Computed values

* La$_6$CTe$_5$ (#12): r²SCAN+rVV10 d$_{NN}$(La–C) 2.75 angstrom, d$_{NN}$(La–Te) 3.19 angstrom
* Cs$_3$AuI$_2$ (#71): r²SCAN+rVV10 d$_{NN}$(Cs–Au) 3.62 angstrom, d$_{NN}$(Cs–I) 3.77 angstrom
* KNa2CrH6 (P21/c): DFT (r2SCAN) d$_{NN}$(Cr–H) 1.71 angstrom, d$_{NN}$(Na–H) 2.26 angstrom, d$_{NN}$(K–H) 2.45 angstrom
* BaNiRhSb$_2$ (#119): DFT (r2SCAN) d$_{NN}$(Ni–Sb) 2.57 angstrom, d$_{NN}$(Rh–Sb) 2.57 angstrom, d$_{NN}$(Ba–Sb) 3.64 angstrom
* FeIr$_3$Al$_4$ (#139): DFT (r2SCAN) d$_{NN}$(Fe–Al) 2.53 angstrom, d$_{NN}$(Ir–Al) 2.53 angstrom
* Ca$_3$Bi$_2$ (#167): r²SCAN+rVV10 d$_{NN}$(Ca–Bi) 3.14 angstrom
* Li$_2$PaIrO$_6$ (#148): DFT (r2SCAN) d$_{NN}$(Ir–O) 1.96 angstrom, d$_{NN}$(Li–O) 1.96 angstrom, d$_{NN}$(Pa–O) 2.18 angstrom
* Y$_3$RhGe$_2$ (#62): DFT (r2SCAN) d$_{NN}$(Rh–Ge) 2.57 angstrom, d$_{NN}$(Y–Rh) 2.81 angstrom
* Na3Nd(BO3)2 (P21/c): DFT (r2SCAN) d$_{NN}$(B–O) 1.36 angstrom, d$_{NN}$(Na–O) 2.23 angstrom, d$_{NN}$(Nd–O) 2.38 angstrom
* Ag₃RhCl₈ (C222, orthorhombic): r²SCAN+rVV10 d$_{NN}$(Rh–Cl) 2.34 angstrom, d$_{NN}$(Ag–Cl) 2.45 angstrom
* Rb2SiSeS2 (C2/m): r²SCAN+rVV10 d$_{NN}$(Si–S) 2.07 angstrom, d$_{NN}$(Si–Se) 2.22 angstrom, d$_{NN}$(Rb–S) 3.27 angstrom
* LiAc$_3$B$_2$O$_8$ (#164): DFT (r2SCAN) d$_{NN}$(B–O) 1.45 angstrom, d$_{NN}$(Li–O) 2.14 angstrom, d$_{NN}$(Ac–O) 2.38 angstrom
* Y$_2$SnN (#166): DFT (r2SCAN) d$_{NN}$(Y–N) 2.43 angstrom, d$_{NN}$(Y–Sn) 3.23 angstrom
* YNiIrGe2 (I-4m2): DFT (r2SCAN) d$_{NN}$(Ir–Ge) 2.42 angstrom, d$_{NN}$(Ni–Ge) 2.42 angstrom, d$_{NN}$(Y–Ge) 3.13 angstrom
* Fe$_7$P$_4$ (#187): DFT (r2SCAN) d$_{NN}$(Fe–P) 2.15 angstrom
* Rb$_4$ThMo$_4$O$_{16}$ (#15): DFT (r2SCAN) d$_{NN}$(Mo–O) 1.73 angstrom, d$_{NN}$(Th–O) 2.32 angstrom, d$_{NN}$(Rb–O) 2.82 angstrom
* LaPtBi$_2$ (#129): r²SCAN+rVV10 d$_{NN}$(Pt–Bi) 2.81 angstrom, d$_{NN}$(La–Pt) 3.26 angstrom, smallest bismuth–bismuth separation d$_{min}$ 3.33 angstrom
* V5Mo (P-3m1): DFT (r2SCAN) smallest vanadium–vanadium separation d$_{min}$ 2.58 angstrom, d$_{NN}$(V–Mo) 2.59 angstrom
* YNi2In2 (P4/nmm): DFT (r2SCAN) d$_{NN}$(Ni–In) 2.45 angstrom, d$_{NN}$(Y–Ni) 3.20 angstrom
* Ba$_2$MnTaO$_6$ (#139): r²SCAN+U d$_{NN}$(Mn–O) 1.95 angstrom, d$_{NN}$(Ta–O) 1.97 angstrom, d$_{NN}$(Ba–O) 2.80 angstrom
* CaScZn$_4$ (#216): DFT (r2SCAN) smallest zinc–zinc separation d$_{min}$ 2.65 angstrom, d$_{NN}$(Sc–Zn) 3.12 angstrom, d$_{NN}$(Ca–Zn) 3.13 angstrom
* Na$_4$TiS$_4$ (#114): DFT (r2SCAN) d$_{NN}$(Ti–S) 2.28 angstrom, d$_{NN}$(Na–S) 2.78 angstrom
* Cu$_{14}$ZnGa (#38): DFT (r2SCAN) smallest copper–copper separation d$_{min}$ 2.52 angstrom, d$_{NN}$(Cu–Ga) 2.54 angstrom, d$_{NN}$(Cu–Zn) 2.54 angstrom
* Rb$_4$CrNp$_3$S$_8$ (#166): r²SCAN+rVV10 d$_{NN}$(Cr–S) 2.62 angstrom, d$_{NN}$(Np–S) 2.79 angstrom, d$_{NN}$(Rb–S) 3.25 angstrom